When monoclinic Ta6S is calculated with r2SCAN, the absorption of a small sphere in water (400 to 700 nm) is 11 μm²/μm³ and the absorption of a small sphere in water (700 to 1350 nm) is 3.8 μm²/μm³.
When Ta4GaAlB2 in P-6m2 is calculated with r2SCAN, the absorption of a small sphere in water (400 to 700 nm) is 12 μm²/μm³ and the absorption of a small sphere in water (700 to 1350 nm) is 5.6 μm²/μm³.
We ran r2SCAN on Ta5Ru6Zn in Cmmm and found that its absorption of a small sphere in water (400 to 700 nm) is 7.3 μm²/μm³ and its absorption of a small sphere in water (700 to 1350 nm) is 4.5 μm²/μm³.
When Ti6CoTe2 in P-62m is calculated with r2SCAN, the absorption of a small sphere in water (400 to 700 nm) is 12 μm²/μm³ and the absorption of a small sphere in water (700 to 1350 nm) is 4.3 μm²/μm³.
We ran r2SCAN on FePt5Cu2 in I4/mmm and found that its absorption of a small sphere in water (400 to 700 nm) is 12 μm²/μm³ and its absorption of a small sphere in water (700 to 1350 nm) is 2.8 μm²/μm³.
When Pd8ZnAl2 in C2/m is calculated with r2SCAN, the absorption of a small sphere in water (400 to 700 nm) is 20 μm²/μm³ and the absorption of a small sphere in water (700 to 1350 nm) is 5.0 μm²/μm³.
When Pd5PtZn4 in P4/mmm is calculated with r2SCAN, the absorption of a small sphere in water (400 to 700 nm) is 22 μm²/μm³ and the absorption of a small sphere in water (700 to 1350 nm) is 4.6 μm²/μm³.
When La3Ni3Al in Cmcm is calculated with r2SCAN, the absorption of a small sphere in water (400 to 700 nm) is 16 μm²/μm³ and the absorption of a small sphere in water (700 to 1350 nm) is 4.7 μm²/μm³.
When Mn4Al13Si4 in F-43m is calculated with r2SCAN, the absorption of a small sphere in water (400 to 700 nm) is 8.9 μm²/μm³ and the absorption of a small sphere in water (700 to 1350 nm) is 3.8 μm²/μm³.
We ran r2SCAN on ScZnSi in Pnma and found that its absorption of a small sphere in water (400 to 700 nm) is 13 μm²/μm³ and its absorption of a small sphere in water (700 to 1350 nm) is 5.3 μm²/μm³.
We ran r2SCAN on CaAu10Zn2 in Fmmm and found that its absorption of a small sphere in water (400 to 700 nm) is 26 μm²/μm³ and its absorption of a small sphere in water (700 to 1350 nm) is 2.8 μm²/μm³.
When LaPt5Sb in R-3 is calculated with r2SCAN, the absorption of a small sphere in water (400 to 700 nm) is 13 μm²/μm³ and the absorption of a small sphere in water (700 to 1350 nm) is 3.6 μm²/μm³.
When Hf2Zn3Al in Fmmm is calculated with r2SCAN, the absorption of a small sphere in water (400 to 700 nm) is 15 μm²/μm³ and the absorption of a small sphere in water (700 to 1350 nm) is 6.0 μm²/μm³.
We ran r2SCAN on MgCoIr in Imma and found that its absorption of a small sphere in water (400 to 700 nm) is 14 μm²/μm³ and its absorption of a small sphere in water (700 to 1350 nm) is 4.2 μm²/μm³.
We ran r2SCAN on MgZrGa in I4/mmm and found that its absorption of a small sphere in water (400 to 700 nm) is 15 μm²/μm³ and its absorption of a small sphere in water (700 to 1350 nm) is 6.6 μm²/μm³.
When KCuZrTe2S in Cmcm is calculated with r2SCAN+rVV10, the absorption of a small sphere in water (400 to 700 nm) is 14 μm²/μm³ and the absorption of a small sphere in water (700 to 1350 nm) is 3.5 μm²/μm³.
We ran r2SCAN on Y3CuGa3Sn2 in P-62m and found that its absorption of a small sphere in water (400 to 700 nm) is 12 μm²/μm³ and its absorption of a small sphere in water (700 to 1350 nm) is 3.9 μm²/μm³.
When La3Rh4Ge4 in I-43m is calculated with r2SCAN, the absorption of a small sphere in water (400 to 700 nm) is 14 μm²/μm³ and the absorption of a small sphere in water (700 to 1350 nm) is 4.4 μm²/μm³.
When Ca2AgSn2 in C2/m is calculated with r2SCAN, the absorption of a small sphere in water (400 to 700 nm) is 14 μm²/μm³ and the absorption of a small sphere in water (700 to 1350 nm) is 5.6 μm²/μm³.
We ran r2SCAN on HfRhAu2 in Pmmn and found that its absorption of a small sphere in water (400 to 700 nm) is 11 μm²/μm³ and its absorption of a small sphere in water (700 to 1350 nm) is 5.4 μm²/μm³.
We ran r2SCAN on Ra2Yb(BO3)2 in C2/m and found that its absorption of a small sphere in water (400 to 700 nm) is 5.3 μm²/μm³ and its absorption of a small sphere in water (700 to 1350 nm) is 3.1 μm²/μm³.
When LaSi3 in P63/mmc is calculated with r2SCAN, the absorption of a small sphere in water (400 to 700 nm) is 11 μm²/μm³ and the absorption of a small sphere in water (700 to 1350 nm) is 3.0 μm²/μm³.
When Y3Mg2Ag in P4/mmm is calculated with r2SCAN, the absorption of a small sphere in water (400 to 700 nm) is 22 μm²/μm³ and the absorption of a small sphere in water (700 to 1350 nm) is 7.6 μm²/μm³.
When ScCu in Cmcm is calculated with r2SCAN, the absorption of a small sphere in water (400 to 700 nm) is 25 μm²/μm³ and the absorption of a small sphere in water (700 to 1350 nm) is 5.4 μm²/μm³.